crystal, system, method, remark, indium-115 isotropic HFC constant [MHz], axial hyperfine parameter b for indium-115 (with A∥ = a + 2b) [MHz]
bixbyite In₂O₃, "Hf_In–Zn_In, charge +1, spin 1/2, on the In site with 6 O at a mean 2.19 Å and the In site with 6 O at a mean 2.19 Å, about C1 symmetry, nucleus: In with 6 O at 2.12 to 2.43 Å, 2.43 Å from the atom with the most spin", DFT-HSE06, "a lower, rearranged state exists; the isotropic part lacks core polarization", -182, 1.90